* CAuClSe (space group Cmcm), -1% biaxial strain in the (010) plane: rVV10 (remark: doubtful) effective mass of electrons 0.98 mₑ